DFT results

## orthorhombic Co5Eu(110) surface (Cmcm, no. 63)
RPBE results
adsorption energy of N by RPBE: -0.65 eV

## orthorhombic AlRuLu(101) surface (Pnma, no. 62)
RPBE results
adsorption energy of N by RPBE: -0.89 eV

## orthorhombic CoFeMoTaSi2(120) surface (Pmn21, no. 31)
RPBE results
adsorption energy of N by RPBE: -0.97 eV

## tetragonal SnSc2Y2SiO(001) surface (P4/nmm, no. 129)
RPBE results
adsorption energy of N by RPBE: -0.12 eV

## tetragonal Ni2Pr2Li (P4/mbm, no. 127)
RPBE results
adsorption energy of N by RPBE: -0.83 eV

## orthorhombic Ga2RuCoLu2(011) surface (Pmc21, no. 26)
RPBE results
adsorption energy of N by RPBE: -0.90 eV

## tetragonal Be5Pd2Rh4(001) surface (I4mm, no. 107)
RPBE results
adsorption energy of N by RPBE: -0.63 eV
adsorption energy of O by RPBE: 0.48 eV
adsorption energy of N less that of O by RPBE: -1.11 eV

## rhombohedral Bi2ZrSc(10-14) surface (R-3m, no. 166)
RPBE results
adsorption energy of N by RPBE: -0.43 eV